First-principles data

We ran MACE-MPA-0 (machine-learned potential) on YSc7N8 [R-3m] and found that its energy of formation is -1.9 eV per atom.
We ran PBEsol on the neutral H vacancy (V_H) in Li₂PtH₄ [#139] (28-atom cell, from the pure elements) and found that its defect formation energy is 1.5 eV.
When a two-dimensional (2D) nanosheet of tetradymite-type Bi₂Se₂Te (2 layers) is calculated with HSE06@PBE, the electron affinity is 4.6 eV.
When a (11-20)-oriented surface of ScAlN₂ [#156] (6.7 Å film) is calculated with revPBE, the electron affinity is 1.6 eV.